Computed values

AgCd₂AlO₄ (I4̄2m); r²SCAN; unit-cell parameter a 5.115 Å; length of lattice vector c 8.757 Å
MnRh5 (P4/mmm), neutral Rh vacancy (site 2 of 3), 48-atom cell, Mn-rich; SevenNet-0 (machine-learned potential) (remark: doubtful: it relaxed to a cell whose proportions differ from the given one's by over 8%); defect formation enthalpy ΔHf 1.48 eV
TiCo₆Al₅(0 1 0) slab (Cmmm), 18.1 Å thick film; DFT-LDA; work function φ 5.00 eV
Mo2Rh3Co3 (P-6m2); PBEsol+DMFT; largest persistent d-electron local moment in the paramagnet 0.417 Bohr magnetons; largest instantaneous d-shell magnetic moment 1.798 Bohr magnetons
Hf3S2SeTe3 (Cm), neutral Hf vacancy (next to 3 S, 2 Se and 1 Te), 27-atom cell, from the pure elements; rVV10 (remark: doubtful: the cell, or its vacuum, may be too small for this result); defect formation enthalpy ΔHf 4.81 eV
Ru₃OsTe₄Se₄ (C2/m); GGA-PBEsol; mean atomic volume 20.4 Å3/atom
MgCdS2 (Cm); MS2 (remark: doubtful: it includes the strain energy of another functional's geometry); heat of formation -1.09 eV/atom
Cs₂Cd₂SPo₂(0 1 0) slab (C2/m), 11.8 Å thick film; HSE; γ_surf 0.25 J/m²
MgGa₂SiN₄(1 0 0) slab (I4̄2m), 6.8 Å thick film; PET-OMAD-S (machine-learned potential); γ_surf 3.22 J/m²
Ir₂Rh(0001) slab (P3̄m1), 19.8 Å thick film; HSE; work function φ 5.55 eV
Pd₇Ag₅ (Pmm2); HSE; density of electronic states g(E) within roughly 0.4 eV on either side of the Fermi level 0.495 states/eV per atom
Ba₂UNiO₆ (Fm3̄m), N_O center, 1-in-18 replacement; HSE (remark: doubtful); computed maximum bandgap in the neighbourhood of the Fermi energy 1.203 eV
MgPb₂S₃(0 1 0) slab (Immm), 11.5 Å thick film; DFT-LDA (remark: doubtful: it includes the strain energy of another functional's geometry); γ_surf 0.28 J/m²
thortveitite (scandium disilicate) (C2/m), Cu_Si center, doped with 25% copper; PBEsol+DMFT; largest persistent d-electron local moment in the paramagnet 0.384 Bohr magnetons; largest instantaneous d-shell magnetic moment 0.994 Bohr magnetons
FeW7B4 (Imma), middle pair; r²SCAN; density of electronic states g(E) within roughly 0.4 eV on either side of the Fermi level 0.462 states/eV per atom; degree of spin polarisation around EF -9.60 %; net spin magnetic moment per cell 4.599 Bohr magnetons; maximum local spin moment 2.470 Bohr magnetons
Zr2Se (P63/mmc), (11-20) surface, 6.9 Å film; r²SCAN; density of electronic states g(E) within roughly 0.2 eV on either side of the Fermi level 0.857 states/eV per atom
LiSnS₂ (R3̄m); rVV10; density of electronic states g(E) within roughly 0.2 eV on either side of the Fermi level 0.363 states/eV per atom; average band velocity magnitude at EF 4.943 10⁵ m/s
Ca₅MgS₆ (C2/m); r²SCAN; heat of formation -2.33 eV/atom
Co₉AgCu₂ (C2/m), Mn_Cu center, 1-in-8 replacement; r2SCAN+rVV10; density of electronic states g(E) within roughly 0.4 eV on either side of the Fermi level 0.772 states/eV per atom; degree of spin polarisation around EF -65.70 %; net spin magnetic moment per cell 72.06 Bohr magnetons; maximum local spin moment 3.460 Bohr magnetons
Ba₄Hf₃O₁₀ (I4/mmm), Pb_Ba center (9-fold site), 1-in-8 replacement; r²SCAN; substitutional energy 4.00 eV
Ti8Fe3CoIn4 (P1); vdW-DF-C09 (remark: doubtful: it includes the strain energy of another functional's geometry); ΔE_mix vs. C2/m Ti₂CoIn and C2/m Ti₂FeIn 1.763 meV/atom
Sc₄SbS₂ (Cmcm); HSE; computed energy gap 0.00 eV
Sr2Ga3 (Fdd2), (100) surface, 7.8 Å film; PET-OMat-S (machine-learned potential); γ_surf 0.52 J/m²
Cs₂HgClBr₃(1 0 0) slab (Immm), 8.2 Å thick film; DFT-LDA; EA 4.03 eV
Cr2AlC (R-3m), (11-20) surface, 8.4 Å film; r²SCAN; work function φ 3.96 eV
TiVN (P3m1), Va_Ti× center, 27-atom cell, chemical potentials of the pure elements; SevenNet-0 (machine-learned potential); defect formation enthalpy ΔHf 3.72 eV
ScRu₂Ga₂ (P4/mbm), Cd_Ga center, 1-in-12 replacement; r2SCAN+D3(BJ)-ATM; substitutional energy 1.53 eV
L12 TiPt3 (Pm-3m); optB88-vdW; density of electronic states g(E) within roughly 0.4 eV on either side of the Fermi level 0.830 states/eV per atom
NaAg₂TlSe₂(112̄0) slab (P3̄m1), 8.9 Å thick film; HSE; computed direct gap Eg,dir 1.496 eV
CoPt₃ (Pm3̄m), Zr_Co center, 1-in-8 replacement; N12 (remark: doubtful); net spin magnetic moment per cell 19.16 Bohr magnetons
Mg₁₀NiRh₇Bi₂ (I4/mmm), close dopant pair; DFT-LDA (remark: doubtful: it includes the strain energy of another functional's geometry); pair interaction energy E_int (negative values indicate attraction) 0.046 eV
VCr₂AlB₄ (Pmmm), W_Cr center, 1-in-8 replacement; HSE; density of electronic states g(E) within roughly 0.4 eV on either side of the Fermi level 0.243 states/eV per atom